amorphous InGaZnO₄ quenched at 270 K/ps, Zn atom (neighbours O at 1.93, 1.93, 1.96 and 2.12 Å; nearest metal In at 2.86 Å), quenched, defect-free, sample ID 6 / HSE06 ΔSCF on r²SCAN geometries (remark: not checked against measurements; a learned potential made the glass) / E_B(Zn 2p) − ⟨E_B(Zn 2p, defect-free film)⟩ -0.24 eV